KHo$_{2}$CuSe$_{4}$ (space group Cmcm, orthorhombic) was studied in r²SCAN+rVV10, where its rms displacement of K along the a axis at 298 K equals 0.110 Å, its root-mean-square displacement of potassium atoms along b at 298 K equals 0.116 Å, its r.m.s. amplitude of thermal vibration of K along the c-axis at T = 298 K equals 0.163 Å, its rms displacement of Ho along the a axis at 298 K equals 0.084 Å, its root-mean-square displacement of holmium atoms along b at 298 K equals 0.095 Å and its r.m.s. amplitude of thermal vibration of Ho along the c-axis at T = 298 K equals 0.092 Å.
Within r²SCAN+rVV10, CsCdAuS$_{2}$ (space group Cmme, orthorhombic) is found to have an rms displacement of Au along the a axis at 298 K of 0.160 Å, a root-mean-square displacement of gold atoms along b at 298 K of 0.137 Å, a r.m.s. amplitude of thermal vibration of Au along the c-axis at T = 298 K of 0.135 Å, an rms displacement of S along the a axis at 298 K of 0.150 Å, a root-mean-square displacement of sulfur atoms along b at 298 K of 0.140 Å and a r.m.s. amplitude of thermal vibration of S along the c-axis at T = 298 K of 0.138 Å.
Within r²SCAN+U, GaAlCr2O6 (space group R3) is found to have a r.m.s. amplitude of thermal vibration of Ga along the c-axis at T = 298 K of 0.060 Å, a u$_{rms}$ of Ga perpendicular to c at 298 K of 0.056 Å, a r.m.s. amplitude of thermal vibration of Al along the c-axis at T = 298 K of 0.059 Å, a u$_{rms}$ of Al perpendicular to c at 298 K of 0.056 Å, a r.m.s. amplitude of thermal vibration of Cr along the c-axis at T = 298 K of 0.052 Å and a u$_{rms}$ of Cr perpendicular to c at 298 K of 0.050 Å.
Within r²SCAN+rVV10, Sr2CaSnSe4 (space group P2/m) is found to have an rms displacement of Sr along the a axis at 298 K of 0.104 Å, a root-mean-square displacement of strontium atoms along b at 298 K of 0.095 Å, a r.m.s. amplitude of thermal vibration of Sr along the c-axis at T = 298 K of 0.099 Å, an rms displacement of Ca along the a axis at 298 K of 0.101 Å, a root-mean-square displacement of calcium atoms along b at 298 K of 0.102 Å and a r.m.s. amplitude of thermal vibration of Ca along the c-axis at T = 298 K of 0.106 Å.
K$_{2}$CdP$_{2}$O$_{7}$ (space group C2/c, monoclinic) was studied in r²SCAN, where its rms displacement of K along the a axis at 298 K equals 0.124 Å, its root-mean-square displacement of potassium atoms along b at 298 K equals 0.106 Å, its r.m.s. amplitude of thermal vibration of K along the c-axis at T = 298 K equals 0.153 Å, its rms displacement of Cd along the a axis at 298 K equals 0.089 Å, its root-mean-square displacement of cadmium atoms along b at 298 K equals 0.091 Å and its r.m.s. amplitude of thermal vibration of Cd along the c-axis at T = 298 K equals 0.089 Å.
Within r²SCAN, Na2HPO3 (space group P21/c) is found to have an rms displacement of Na along the a axis at 298 K of 0.133 Å, a root-mean-square displacement of sodium atoms along b at 298 K of 0.131 Å, a r.m.s. amplitude of thermal vibration of Na along the c-axis at T = 298 K of 0.123 Å, an rms displacement of H along the a axis at 298 K of 0.175 Å, a root-mean-square displacement of hydrogen atoms along b at 298 K of 0.149 Å and a r.m.s. amplitude of thermal vibration of H along the c-axis at T = 298 K of 0.185 Å.
Within r²SCAN, Ca$_{3}$IrO$_{6}$ (space group P2$_{1}$/c, monoclinic) is found to have an rms displacement of Ca along the a axis at 298 K of 0.086 Å, a root-mean-square displacement of calcium atoms along b at 298 K of 0.079 Å, a r.m.s. amplitude of thermal vibration of Ca along the c-axis at T = 298 K of 0.090 Å, an rms displacement of Ir along the a axis at 298 K of 0.057 Å, a root-mean-square displacement of iridium atoms along b at 298 K of 0.055 Å and a r.m.s. amplitude of thermal vibration of Ir along the c-axis at T = 298 K of 0.059 Å.
SrSc$_{2}$Si$_{3}$O$_{10}$ (space group P2$_{1}$/m, monoclinic) was studied in r²SCAN, where its rms displacement of Sr along the a axis at 298 K equals 0.086 Å, its root-mean-square displacement of strontium atoms along b at 298 K equals 0.083 Å, its r.m.s. amplitude of thermal vibration of Sr along the c-axis at T = 298 K equals 0.082 Å, its rms displacement of Sc along the a axis at 298 K equals 0.069 Å, its root-mean-square displacement of scandium atoms along b at 298 K equals 0.069 Å and its r.m.s. amplitude of thermal vibration of Sc along the c-axis at T = 298 K equals 0.064 Å.
Within r²SCAN, FeOSe (space group P2$_{1}$/c, monoclinic) is found to have an rms displacement of Fe along the a axis at 298 K of 0.106 Å, a root-mean-square displacement of iron atoms along b at 298 K of 0.086 Å, a r.m.s. amplitude of thermal vibration of Fe along the c-axis at T = 298 K of 0.100 Å, an rms displacement of O along the a axis at 298 K of 0.094 Å, a root-mean-square displacement of oxygen atoms along b at 298 K of 0.091 Å and a r.m.s. amplitude of thermal vibration of O along the c-axis at T = 298 K of 0.093 Å.
Within r²SCAN, CuPdO2 (space group Pmna) is found to have an rms displacement of Cu along the a axis at 298 K of 0.066 Å, a root-mean-square displacement of copper atoms along b at 298 K of 0.085 Å, a r.m.s. amplitude of thermal vibration of Cu along the c-axis at T = 298 K of 0.085 Å, an rms displacement of Pd along the a axis at 298 K of 0.060 Å, a root-mean-square displacement of palladium atoms along b at 298 K of 0.074 Å and a r.m.s. amplitude of thermal vibration of Pd along the c-axis at T = 298 K of 0.073 Å.
Within r²SCAN, Gd3NbO7 (space group C2221) is found to have an rms displacement of Gd along the a axis at 298 K of 0.076 Å, a root-mean-square displacement of gadolinium atoms along b at 298 K of 0.072 Å, a r.m.s. amplitude of thermal vibration of Gd along the c-axis at T = 298 K of 0.067 Å, an rms displacement of Nb along the a axis at 298 K of 0.068 Å, a root-mean-square displacement of niobium atoms along b at 298 K of 0.058 Å and a r.m.s. amplitude of thermal vibration of Nb along the c-axis at T = 298 K of 0.065 Å.
Within r²SCAN, V3GaN (space group Cmcm) is found to have an rms displacement of N along the a axis at 298 K of 0.063 Å, a root-mean-square displacement of nitrogen atoms along b at 298 K of 0.068 Å and a r.m.s. amplitude of thermal vibration of N along the c-axis at T = 298 K of 0.066 Å.
Within r²SCAN, Y$_{2}$In (space group P6$_{3}$/mmc, hexagonal) is found to have a r.m.s. amplitude of thermal vibration of Y along the c-axis at T = 298 K of 0.105 Å, a u$_{rms}$ of Y perpendicular to c at 298 K of 0.107 Å, a r.m.s. amplitude of thermal vibration of In along the c-axis at T = 298 K of 0.105 Å and a u$_{rms}$ of In perpendicular to c at 298 K of 0.099 Å.
Cu8Ga2Al (space group C2/m) was studied in r²SCAN, where its rms displacement of Al along the a axis at 298 K equals 0.081 Å, its root-mean-square displacement of aluminum atoms along b at 298 K equals 0.082 Å and its r.m.s. amplitude of thermal vibration of Al along the c-axis at T = 298 K equals 0.082 Å.
Na$_{2}$Ni(SeO$_{4}$)$_{2}$·2H$_{2}$O (space group P$\bar{1}$, triclinic) was studied in r²SCAN+U, where its rms displacement of O along the a axis at 298 K equals 0.112 Å, its root-mean-square displacement of oxygen atoms along b at 298 K equals 0.115 Å and its r.m.s. amplitude of thermal vibration of O along the c-axis at T = 298 K equals 0.114 Å.
Within r²SCAN, LiCdBO$_{3}$ (space group P$\bar{1}$, triclinic) is found to have an rms displacement of Li along the a axis at 298 K of 0.101 Å, a root-mean-square displacement of lithium atoms along b at 298 K of 0.098 Å, a r.m.s. amplitude of thermal vibration of Li along the c-axis at T = 298 K of 0.122 Å, an rms displacement of Cd along the a axis at 298 K of 0.095 Å, a root-mean-square displacement of cadmium atoms along b at 298 K of 0.092 Å and a r.m.s. amplitude of thermal vibration of Cd along the c-axis at T = 298 K of 0.099 Å.